1. Zn2AlTaN4 [I-42m]: DFT-HSE06 computed min. direct gap 4.11 eV, mass per unit volume 6.84 g/cm³, energy relative to competing phases 26 meV per atom
2. K2LiAsO4 [P212121], temperature: 300: DFT-r2SCAN largest eigenvalue of κ_lat (r2SCAN, phonon BTE, T = 300 K) 0.92 W/(m K), isotopically pure average lattice thermal conductivity at 300 K (r2SCAN, BTE) 0.83 W/(m K), r2SCAN BTE 4ph share of heat-carrying phonon scattering at T = 300 K 22.0 %, κ-weighted median phonon MFP (r2SCAN, BTE, 300 K) 4.7 nm, a-axis lattice thermal conductivity at 300 K (r2SCAN, phonon BTE) 0.92 W/(m K), r2SCAN lattice thermal conductivity κ_L in the b direction at 300 K from the phonon Boltzmann equation 0.88 W/(m K)